Computed values

| Formula | Symmetry | Case | Functional | Remark | Isotropic ¹¹⁹Sn hyperfine coupling constant A_iso [MHz] | Anisotropic ¹¹⁹Sn hyperfine coupling constant b (A∥ = a + 2b) [MHz] |
|---|---|---|---|---|---|---|
| rutile SnO2 | P4_2/mnm, No. 136 | zinc incorporated on the tin sublattice (ZnSn), charge +1, spin 3/2, about Cs symmetry, nucleus: Sn with 6 O at 2.02 to 2.18 Å, 3.7 Å from the atom with the most spin, mean of 2 alike | r²SCAN on HSE06 geometries | a lower, rearranged state exists; the isotropic part lacks core polarization | 56.2 | 1.80 |